Computed values

compound, functional, minimum Nb–Nb separation [Å]
the Σ57 (774)[1-10] symmetric tilt grain boundary in bcc Nb, r2SCAN, 2.49